DFT results

| formula | space group | system | functional | result | measured |
|---|---|---|---|---|---|
| Hf₉Mo₄S | No. 194 | - | HSE06 | computed band gap 0.00 eV | - |
| Pd4Au3Pb | Fmmm | - | r2SCAN | shear modulus G 37 GPa; E-modulus 103 GPa | - |
| CuMg₂InTe₄ (211) surface | No. 121 | - | r2SCAN+rVV10 | specific surface energy 0.56 J/m2 | - |
| CIPS (CuInP2S6) | Cc | - | r2SCAN+rVV10 | magnetic moment per atom 0.00 μ_B/atom | - |
| β-Ta₂N | - | - | PBEsol | ρ_calc 15.89 g/cm3; energy above the lowest-energy combination of other phases -145 meV per atom; N(EF) 0.32 per eV per atom | Ta2N (hexagonal): density = 15.8 g/cm³ |
| zircon-type HoVO₄ | - | - | r2SCAN | ρ_calc 5.91 g/cm3; energy above the lowest-energy combination of other phases -196 meV per atom | - |
| Hf6CN | P-31c | (2-1-12) surface | r2SCAN | work function 3.92 eV | - |
| Mg₃Au₆In (001) surface | No. 11 | - | PBEsol | specific surface energy 0.85 J/m2 | - |
| Cs₃VSe₄ | No. 217 | - | r2SCAN | electron DOS mass 2.20 mₑ; hole DOS mass 4.07 mₑ; minimum CB to CB+1 separation ΔE_min around the CBM 0.00 eV; electron effective mass in the lightest direction 1.47 mₑ; largest principal value of the conduction-band effective mass tensor 1.47 mₑ; splitting between the spin-up and spin-down conduction band minima 0.00 eV | - |
| Mg2Mn3O7 | P-1 | - | r2SCAN | bulk elastic modulus 141 GPa | - |
| Ge₄Se₉ | No. 29 | Sb-on-Ge substitution | r2SCAN+rVV10, against HSE06's band edges | donor level below the CBM 1.36 eV; defect acceptor level above the valence band edge 1.41 eV; deepest defect level measured from the nearest band edge 0.91 eV; peak emission energy Eem of the defect 0.82 eV; classical carrier capture barrier ΔEb 0.31 eV | - |
| Li₂ZrTeO₆ | No. 146 | neutral vacancy on the O sublattice | r2SCAN | change in net magnetic moment per vacancy 0.00 μ_B | - |